First-principles data

crystal  case  method  remark  transition level above valence band of monolayer MoS2 (+1/0) [eV]  transition level below conduction band of monolayer MoS2 (+1/0) [eV]  transition level above valence band of amorphous HfO2 (+1/0) [eV]  transition level below conduction band of amorphous HfO2 (+1/0) [eV]
near-interface hydrogen interstitial in a-HfO₂/ML-MoS₂  0.3 Å into the monolayer MoS2 from interface 1, bonded to 1 O at charge +1, bonded to 1 Hf at charge -1  HSE06+D3(BJ)  one site in one model; one charge is only metastable; this method missed its lab check  4.04  -1.92  4.85  0.70